Calculated properties

- rhombohedral GeMnTe3 (space group R-3), free-standing 2D crystal, 1-layer-thick film: r²SCAN+rVV10 energy of cleavage 0.3 J m⁻²
- orthorhombic ordered Sc0.6Ga0.4N (space group Immm), (001)-oriented surface, t_film = 7.7 Å: r²SCAN electron affinity 2.8 eV
- orthorhombic CaCuNSr (space group Cmcm): r²SCAN volume 21 Å3/atom
- monoclinic CuLi5O4 (space group C2/m), neutral Cu vacancy, calculated in a cell of 40 atoms: r²SCAN-L total magnetic moment per cell 3 Bohr magnetons, largest on-site spin moment 0.542 Bohr magnetons
- trigonal Ag2BiPSr2 (space group P3m1), (11-20)-oriented surface, t_film = 9.3 Å: HISS electron affinity 2.9 eV
- monoclinic Ge2Nb2Ni (space group C2/m), (100)-oriented surface, t_film = 17.1 Å: r²SCAN DOS near E_F (about ±0.2 eV) 0.433 states/eV per atom
- CsCl-type RhIn (space group Pm-3m), Ge substituting for In, 1 in 16: r²SCAN unit cell dimension a 3.200 Å, ⟨d⟩ from the doped site to its 8 NNs 2.647 Å, per-atom volume change ΔV/V_0 -0.856 %
- cubic Ag4MoO8W (space group F-43m): GGA-PBEsol volume 14 Å3/atom